{"compound": "CF2 adsorbed on bare anatase TiO2(001)", "system": "coverage 0.78 per nm², intact", "method": "r²SCAN+rVV10", "remark": "the real surface's reconstruction is left out; the surface is metastable, as it has a lower form; at best metastable, as a reacted form is lower in r2SCAN+rVV10; a bond of the surface opens", "shortest bond from adsorbate C to surface Ti [Å]": 2.20, "shortest bond from adsorbate C to surface O [Å]": 1.35, "largest change in C-F bond length on adsorption [Å]": 0.082}